DFT results

Within HSE06 ΔSCF on r2SCAN geometries, a Zn atom (neighbours O at 1.86, 1.92 and 2.14 Å; H at 1.70 Å; nearest metal In at 2.97 Å; 1.7 Å from the defect) at an O vacancy holding one H (charge +1; as H on metal; the missing O was bonded to 1 In and 3 Zn; nearest metals Zn at 1.8 Å, Zn at 2.0 Å, In at 2.2 Å, Zn at 2.6 Å and Ga at 3.3 Å) in am-InGaZnO$_4$ (remark: not checked against measurements; a learned potential made the glass; without the cell's charged background, about 0.2 eV higher per unit of positive charge) is found to have a Zn 2p core-level shift (CLS) from the mean Zn binding energy in the pristine film of 0.32 eV.